Calculated properties

| crystal | space group | system | theory | remark | result |
|---|---|---|---|---|---|
| delafossite CuInO2 | - | - | revPBE | doubtful | hole effective mass (harmonic mean over directions) 3.190 mₑ |
| barium titanium tin oxide (Ba2TiSnO6) | Amm2 | +2% uniaxial strain along [001], other dimensions held | GGA-PBE | doubtful | hole effective mass (harmonic mean over directions) 1.224 mₑ |
| potassium bismuth hafnium oxide (KBiHf2O6) | Pmm2 | -1.5% uniaxial strain along [100] | GGA-PBE | doubtful | hole effective mass (harmonic mean over directions) 1.711 mₑ |
| aluminum yttrium indium oxide (AlYIn2O6) | P3m1 | at 9 GPa | r²SCAN | doubtful | hole effective mass (harmonic mean over directions) 6.781 mₑ |
| As2S3 | P-1 | -0.75% uniaxial strain along [100] | PBE+D3(BJ) | - | hole effective mass (harmonic mean over directions) 1.231 mₑ; energy difference ΔE with respect to the unstrained lattice 0.124 meV atom⁻¹; applied uniaxial stress (σ > 0 for tension) -0.220 GPa |
| LaScB2S6 | R-3 | - | GGA-PBEsol | - | hole effective mass (harmonic mean over directions) 0.658 mₑ |
| scandium indium aluminum oxide (ScIn2AlO6) | R3 | +1% uniaxial strain along [1-100] | GGA-PBEsol | doubtful: the differences between the cells may be largely numerical noise or rounding | hole effective mass (harmonic mean over directions) 2.663 mₑ |
| lead lanthanum tantalum oxide (Pb3LaTa3O12) | R3m | - | AM05 | - | hole effective mass (harmonic mean over directions) 0.862 mₑ |
| tantalum niobium oxide (TaNbO5) | Pmm2 | +1% biaxial strain in the (001) plane | GGA-PBE | - | hole effective mass (harmonic mean over directions) 1.995 mₑ; energy difference ΔE with respect to the unstrained lattice 2.646 meV atom⁻¹; average in-plane stress (tensile positive) 3.624 GPa |
| SnC | R3m | +1.5% biaxial strain in the (0001) plane, other dimensions held | GGA-PBE | - | hole effective mass (harmonic mean over directions) 0.135 mₑ; energy difference ΔE with respect to the unstrained lattice 7.109 meV atom⁻¹; average in-plane stress (tensile positive) 4.467 GPa |
| NaBaCePO6 | F-43m | - | GGA-PBEsol | doubtful | hole effective mass (harmonic mean over directions) 1.476 mₑ |
| Ag2ZrWS6 | R3 | - | GGA-PBE | - | hole effective mass (harmonic mean over directions) 0.811 mₑ |
| yttrium scandium aluminum nitride (YSc2AlN4) | R3m | - | optB86b-vdW | doubtful: the gap is so narrow that the bands may be inverted | hole effective mass (harmonic mean over directions) 0.410 mₑ |
| ordered Mg0.5Zn0.5O | R-3m | +2.4% uniaxial strain along [0001] | r²SCAN | - | hole effective mass (harmonic mean over directions) 1.095 mₑ |
| SiSSe | P3m1 | - | optB88-vdW | doubtful | hole effective mass (harmonic mean over directions) 0.601 mₑ |
| CdAl4As4S | R3m | - | GGA-PBEsol | - | hole effective mass (harmonic mean over directions) 0.276 mₑ |
| Al3PAs2 | P3m1 | +1.5% biaxial strain in the (11-20) plane, other dimensions held | GGA-PBE | - | hole effective mass (harmonic mean over directions) 0.275 mₑ; energy difference ΔE with respect to the unstrained lattice 5.321 meV atom⁻¹; average in-plane stress (tensile positive) 2.487 GPa |
| Ag4FCl3 | P4/mmm | +1% biaxial strain in the (110) plane | PBE+D3(BJ) | - | hole effective mass (harmonic mean over directions) 0.671 mₑ |
| PbZnSSe | R3m | - | GGA-PBE | - | hole effective mass (harmonic mean over directions) 1.216 mₑ; Voigt–Reuss–Hill shear modulus 14.76 GPa; Young's modulus (Voigt–Reuss–Hill average) 39.44 GPa; elastic constant C11 65.69 GPa; elastic constant C12 31.07 GPa |
| potassium lanthanum hafnium oxide (KLaHf2O6) | Pmm2 | - | GGA-PBE | doubtful | hole effective mass (harmonic mean over directions) 2.086 mₑ |
| sodium silver sulfide (Na3AgS2) | Ibam | +0.5% biaxial strain in the (001) plane | GGA-PBEsol | - | hole effective mass (harmonic mean over directions) 1.238 mₑ; energy difference ΔE with respect to the unstrained lattice 0.115 meV atom⁻¹; average in-plane stress (tensile positive) 0.263 GPa |
| ordered ZnS0.2Se0.8 | R3m | +0.5% biaxial strain in the (0001) plane | GGA-PBEsol | - | hole effective mass (harmonic mean over directions) 0.247 mₑ; energy difference ΔE with respect to the unstrained lattice 0.234 meV atom⁻¹ |
| Ba4Cu2O3S3 | Cm | - | r²SCAN+D4 | doubtful: the gap is so narrow that the bands may be inverted | hole effective mass (harmonic mean over directions) 0.230 mₑ |
| Pb2Zn2SeSTe2 | P3m1 | - | GGA-PBEsol | - | hole effective mass (harmonic mean over directions) 0.487 mₑ |
| ZrPCl | P-4m2 | at 1 GPa | GGA-PBEsol | - | hole effective mass (harmonic mean over directions) 0.866 mₑ |
| thorium cadmium selenide (ThCdSe3) | Cmcm | - | LDA | doubtful | hole effective mass (harmonic mean over directions) 0.266 mₑ |
| ordered Sn0.5Si0.5C | P6_3mc | - | PBE+D3 | - | hole effective mass (harmonic mean over directions) 0.541 mₑ; Voigt–Reuss–Hill shear modulus 122.5 GPa; Young's modulus (Voigt–Reuss–Hill average) 292.0 GPa; elastic constant C11 330.7 GPa; elastic constant C12 83.97 GPa |
| ZrSiO4 | I4_1/a | on the lattice of ZrGeO4 | GGA-PBEsol | doubtful | hole effective mass (harmonic mean over directions) 1.536 mₑ |
| Al4PAs3 | R3m | on the lattice of Ga4PAs3 | GGA-PBEsol | - | hole effective mass (harmonic mean over directions) 0.269 mₑ |
| LaYSc2O6 | P3m1 | - | GGA-PBEsol | doubtful | hole effective mass (harmonic mean over directions) 1.221 mₑ |
| Li2Nb4O11 | C2/m | - | rev-vdW-DF2 | doubtful | hole effective mass (harmonic mean over directions) 2.284 mₑ |
| Bi3SbTe6 | R3m | -2.4% biaxial strain in the (0001) plane | PBE+D3(BJ) | doubtful: the gap is so narrow that the bands may be inverted | hole effective mass (harmonic mean over directions) 0.056 mₑ |